At the DFT-r2SCAN level, AlInO$_{3}$(11$\bar{2}$0) surface (space group R3c, rhombohedral) (10.3 Å film) shows a γ$_{surf}$ of 1.5 J/m^2. At the rev-vdW-DF2 level, Zr$_{2}$SiGe(010) surface (space group P2$_{1}$/m, monoclinic) (3.9 Å film) (remark: doubtful: it includes the strain energy of another functional's geometry) shows a γ$_{surf}$ of 1.9 J/m^2. According to PBE+SOC, B1 SnC(001) surface (9.5 Å film) (remark: doubtful: it includes the strain energy of another functional's geometry) has a γ$_{surf}$ of 0.6 J/m^2. According to DFT-PBE, the (001) surface of α-PbO2-type GeO2 (space group Pbcn) (4.8 Å film) (remark: doubtful) has a γ$_{surf}$ of 0.5 J/m^2.